Simulation summary

formula & case & method & remark & result \\
\hline
gaseous ZrF4(NH3) & name: amminetetrafluorozirconium & ωB97M-V//ωB97X-D3(BJ) & - & N(2p) character of the hole left by vertical ionisation 55 %; F(2p) character of the hole left by vertical ionisation 37 %; N(2s) character of the hole left by vertical ionisation 4 %; RMS radius of the orbital vacated by vertical ionization 1.9 Å \\
gaseous MoO2(NH2)2 & name: diamidodioxomolybdenum & ωB97M-V//ωB97X-D3(BJ) & - & N(2p) character of the hole left by vertical ionisation 93 %; O(2p) character of the hole left by vertical ionisation 6 %; RMS radius of the orbital vacated by vertical ionization 1.9 Å \\
gaseous LaCl2(NEtMe) & name: dichloro(ethylmethylamido)lanthanum & ωB97M-V//ωB97X-D3(BJ) & - & N(2p) character of the hole left by vertical ionisation 67 %; H(1s) character of the hole left by vertical ionisation 17 %; La(5d) character of the hole left by vertical ionisation 9 %; RMS radius of the orbital vacated by vertical ionization 1.6 Å \\
gaseous SiF3(dmp) & name: (3-dimethylaminopropyl)trifluorosilane & ωB97M-V//ωB97X-D3(BJ) & - & N(2p) character of the hole left by vertical ionisation 47 %; C(2p) character of the hole left by vertical ionisation 22 %; H(1s) character of the hole left by vertical ionisation 16 %; F(2p) character of the hole left by vertical ionisation 6 %; RMS radius of the orbital vacated by vertical ionization 1.9 Å \\
gaseous Co(tBu-dad) & name: (1,4-di-tert-butyl-1,4-diazabutadiene)cobalt & ωB97M-V//ωB97X-D3(BJ) & a ground state's spin is unsure; spin-contaminated & N(2p) character of the hole left by vertical ionisation 50 %; C(2p) character of the hole left by vertical ionisation 42 %; residual weight of the vertically ionized orbital after projecting out the occupied free-atom shells 6 %; RMS radius of the orbital vacated by vertical ionization 1.9 Å \\
gaseous FeCp(NH2) & name: amido(cyclopentadienyl)iron & ωB97M-V//ωB97X-D3(BJ) & spin-contaminated & N(2p) character of the hole left by vertical ionisation 48 %; C(2p) character of the hole left by vertical ionisation 34 %; Fe(3d) character of the hole left by vertical ionisation 17 %; RMS radius of the orbital vacated by vertical ionization 2.1 Å \\
gaseous GeF4(NHMe2) & name: (dimethylamine)tetrafluorogermanium & ωB97M-V//ωB97X-D3(BJ) & - & N(2p) character of the hole left by vertical ionisation 47 %; F(2p) character of the hole left by vertical ionisation 21 %; H(1s) character of the hole left by vertical ionisation 16 %; C(2p) character of the hole left by vertical ionisation 10 %; RMS radius of the orbital vacated by vertical ionization 1.8 Å \\
gaseous Ga(NEt2) & name: (diethylamido)gallium & ωB97M-V//ωB97X-D3(BJ) & - & N(2p) character of the hole left by vertical ionisation 70 %; H(1s) character of the hole left by vertical ionisation 17 %; Ga(4p) character of the hole left by vertical ionisation 8 %; RMS radius of the orbital vacated by vertical ionization 1.5 Å \\
gaseous NS & name: nitrogen monosulfide & ωB97M-V//ωB97X-D3(BJ) & - & N(2p) character of the hole left by vertical ionisation 49 %; S(3p) character of the hole left by vertical ionisation 48 %; RMS radius of the orbital vacated by vertical ionization 1.4 Å \\
gaseous GeF4(NH3) & name: amminetetrafluorogermanium & ωB97M-V//ωB97X-D3(BJ) & - & N(2p) character of the hole left by vertical ionisation 48 %; F(2p) character of the hole left by vertical ionisation 46 %; N(2s) character of the hole left by vertical ionisation 4 %; RMS radius of the orbital vacated by vertical ionization 1.7 Å \\
gaseous Hf(NMe2)4 & name: tetrakis(dimethylamido)hafnium (TDMAH) & ωB97M-V//ωB97X-D3(BJ) & - & N(2p) character of the hole left by vertical ionisation 74 %; H(1s) character of the hole left by vertical ionisation 18 %; RMS radius of the orbital vacated by vertical ionization 2.2 Å \\
gaseous Sn(NH2)4 & name: tetraamidotin & ωB97M-V//ωB97X-D3(BJ) & - & N(2p) character of the hole left by vertical ionisation 98 %; RMS radius of the orbital vacated by vertical ionization 2.1 Å \\